amorphous InGaZnO₄ generated with a cooling rate of 3 K/ps, H atom (of a hydroxyl; nearest O at 0.988 and 1.77 Å; its O has Zn at 1.97 Å (which has 4 O), Zn at 2.05 Å (4 O), In at 2.23 Å (6 O)) at interstitial H (charge +1; as a hydroxyl; nearest metals In at 2.3 Å, Zn at 2.4 Å, Zn at 2.4 Å, Ga at 2.7 Å and In at 2.8 Å) / r²SCAN (remark: such values missed their lab check, which had only other elements; a learned potential made the glass; includes a lasting rearrangement of the glass) / electric quadrupole coupling constant C_Q of the ²H nucleus: 0.224 MHz / electric-field-gradient (EFG) asymmetry η: 0.02